Computed values

Si(111), with one H on each top Si atom, etch step (*Si)3SiH + HF(g) + H2O(g) → (*Si)2SiHF + *SiH + H2O(g) (HF breaking the Si-Si back bond, with H2O as the proton's relay), 1.15 nm² cell by r2SCAN+rVV10 -> ΔZPE of activation from the adsorbed state -0.11 eV, ZPVE correction to the saddle-point energy relative to isolated reactants 0.04 eV, zero-point contribution to E_coads of both molecules before reaction 0.15 eV, zero-point energy correction to the reaction energy, from separated reactants to separated products 0.04 eV